Formula & Symmetry & Method & K$_0$ [GPa] \\
\hline
LiRuAlSi & F$\bar{4}$3m & r²SCAN & 154 \\
ZnAlON & Pmc2$_1$ & r²SCAN & 172 \\
Fe$_6$Si$_6$H & P3 & r²SCAN & 216 \\
Cu3GaS4 & P-43m & r²SCAN & 88 \\
beryllium silicon nitride (BeSiN$_2$) & R3m & r²SCAN & 224 \\
La$_4$CON$_2$ & I4/mmm & GGA-PBEsol & 94 \\
NiAs$_2$O$_4$ & P4$_2$/mbc & r2SCAN+U & 72 \\
Zr$_3$Be$_2$Ge$_2$ & Immm & r²SCAN & 136 \\
BaSrCrMoO6 & F-43m & r²SCAN & 178 \\
Ca$_4$ZnSi$_7$ & Fmm2 & r²SCAN & 65 \\
orthorhombic silver thiocyanate & - & r²SCAN & 19 \\
bismuth nickel manganese oxide (Bi$_2$NiMnO$_6$) & C2/c & r2SCAN+U & 136 \\
Na$_2$GaAlSn$_4$ & P2$_1$ & r²SCAN & 42 \\
Ge$_5$As$_4$P$_{25}$ & P1 & r2SCAN+rVV10 & 50 \\
AgCd$_2$GaTe$_4$ & I$\bar{4}$2m & r2SCAN+rVV10 & 46 \\
Pt$_2$TiO$_6$ & P$\bar{3}$1m & r²SCAN & 236 \\
Cs$_2$CdSnSe$_4$ & C2/c & r2SCAN+rVV10 & 23 \\
Ca$_5$Y$_3$Cu$_8$O$_{16}$ & P4/mmm & r²SCAN & 146 \\
tetratitanium heptoxide (Ti$_4$O$_7$) & P1 & r2SCAN+U & 187 \\
MnCrVO$_6$ & P4$_2$nm & r2SCAN+U & 237 \\
Li3PSe4 & Pmn21 & r2SCAN+rVV10 & 30 \\
Co3PtAl4 & P4/mmm & r²SCAN & 184 \\
Ti$_2$Ag$_5$B$_2$ & Pmmn & r²SCAN & 122 \\
Be$_5$PoTe$_4$ & I$\bar{4}$ & r2SCAN+rVV10 & 59 \\